Computed values

DFT (LDA) predicts that a sheet of Ge2SeS has an E_form of -0.19 eV/atom.
DFT-r2SCAN gives PSbO4 (Cmmm, orthorhombic) an E_form of -1.34 eV/atom.
MACE-MPA-0 (machine-learned potential) predicts that RbMgHBr2 (Pmmm, orthorhombic) has an E_form of -1.25 eV/atom.
PBE+U predicts that KMnBO3 (P63/mmc) has an E_form of -2.37 eV/atom.
DFT (LDA) gives SnReS2Se2 (P3m1, trigonal) (remark: doubtful: it includes the strain energy of another functional's geometry) an E_form of -0.16 eV/atom.
SevenNet-l3i5 (machine-learned potential) gives CSi9 (I-4, tetragonal) an E_form of 0.10 eV/atom.
DFT-PBEsol predicts that Ag3Ni3In2Sb2 (Pmm2, orthorhombic) has an E_form of 0.03 eV/atom.
PET-MAD-S 1.6 (machine-learned potential) gives SbGa2AlN4 (P-42m, tetragonal) an E_form of -0.28 eV/atom.